With LAK on r²SCAN geometries, we obtain for a Ga atom (neighbours O at 1.84, 1.87 and 1.88 Å; H at 1.56 Å; nearest metal Zn at 2.94 Å; 1.56 Å from the defect) at interstitial H (charge -1; as H on metal; nearest metals Ga at 1.6 Å, Ga at 2.4 Å, In at 2.4 Å, Zn at 2.5 Å and Zn at 3.2 Å) in non-crystalline In–Ga–Zn oxide with [In]:[Ga]:[Zn] = 1:1:2 (remark: such values missed their lab check; a learned potential made the glass; usually not the lowest form at this charge) a C_Q(⁷¹Ga) of -19.6 MHz and a quadrupolar asymmetry parameter η$_Q$ of 0.53.
Calculations on the ligand transfer F* + Al(CH3)3 → CH3* + AlF(CH3)2, which hands CH3 to a top Ga atom (originally bonded to 5 F) on GaF$_3$(01$\bar{1}$2) surface at its five-coordinated site (surface unit cell of 2.01 nm²) with rev-vdW-DF2//r²SCAN+rVV10 (remark: not checked against measurements; a ligand has nearly transferred in the adsorbed state) yield a pre-reaction adsorption energy, negative for a bound state of -2.24 eV.
Calculations on a Cl atom (in Cl2Ta; bonded to Ta; accepting an H bond from O) of the adsorbed product of the step O-H* + (O)2TaCl3* → (O)3TaCl2* + HCl (earlier: TaCl5 binds at O-H and loses Cl as HCl, then the grafted group loses Cl as HCl to another O-H) on a-SiO$_2$ (4.1 OH/nm²) (surface coverage 0.69 nm⁻²) with r²SCAN ΔSCF on r²SCAN+rVV10 geometries (remark: not checked against measurements; one small patch, and a learned potential made the glass; the surface is metastable, as it has a lower form; the product may have lower forms) yield a Cl 2p3/2 CLS w.r.t. site-averaged Ta-bound Cl in TaCl$_5$(g) of -1.01 eV, an initial-state part of the Cl 2p3/2 shift (relative to Cl bonded to Ta in gaseous TaCl5, the mean over its unlike such atoms) of -0.61 eV and a final-state (screening) part of the Cl 2p3/2 shift (relative to Cl bonded to Ta in gaseous TaCl5, the mean over its unlike such atoms) of -0.40 eV.
With LAK on r²SCAN geometries, we obtain for an O atom (of a hydroxyl; neighbours Zn at 1.95 Å (which has 3 O), In at 2.13 Å (4 O); H at 0.974 Å; 0.97 Å from the defect) at an O vacancy holding two H (charge +2; as one H on metal and a hydroxyl; the missing O was bonded to 2 In and 1 Ga; nearest metals Ga at 1.7 Å, In at 2.0 Å, In at 2.3 Å, In at 3.6 Å and Zn at 4.6 Å) in underdense amorphous InGaZnO$_4$ of density 4.75 g/cm³ (remark: such values missed their lab check; a learned potential made the glass) a ¹⁷O C_Q of 6.90 MHz and a quadrupolar asymmetry parameter η$_Q$ of 0.64.
Calculations on the Fe–Sr pair (neutral atoms, isolated) (zero of energy at infinitely separated atoms, lowest electronic state obtained) with scalar-relativistic LDA (remark: not checked against measurements) yield a two-body interaction energy at 0.6 Å separation of 899.0 eV, a two-body interaction energy at 0.7 Å separation of 522.9 eV, a two-body interaction energy at 0.8 Å separation of 295.6 eV, a two-body interaction energy at 0.9 Å separation of 170.0 eV, a two-body interaction energy at 1 Å separation of 100.4 eV and a two-body interaction energy at 1.1 Å separation of 60.24 eV.
Calculations on the reaction Sc(Cp)* → Sc* + (Cp)* on Al/Sc-terminated Al3Sc(111) with rev-vdW-DF2 (remark: a much lower path may exist; DFT didn't follow the whole path) yield a Sc–C distance in the transition state, breaking bond of 4.45 Å, a magnitude of the TS imaginary frequency with the slab atoms held fixed of 52 cm-1, a Q$_{ads}$^TS (Bader, net) of 0.15 e and a zero-point energy correction to the forward activation energy of -0.02 eV.
With r²SCAN, we obtain for the $\mathrm{H_{i}}$–$\mathrm{Ga_{Al}}$ complex in corundum (Al$_2$O$_3$) (charge +1, atom: O with 1 H at 1.00 Å, 3 Al at 1.91 to 2.17 Å and 1 Ga at 2.28 Å, 1.0 Å from the defect) a QTAIM atomic charge of O in the ground state of -1.54 e and a Bader charge difference Δq of O (defective minus pristine crystal) of 0.14 e.
With B3LYP-D4/C-PCM, we obtain for the intermediate in the aqueous cleavage of the Si-N bond of Si(OH)3-N(SiH3)2 (a cluster model of silicon nitride) by NH2O⁻ (3 further explicit waters, etchant at 1 mol/L, associative path; at this point: adduct) a Si–N distance to the leaving group of 1.760 Å.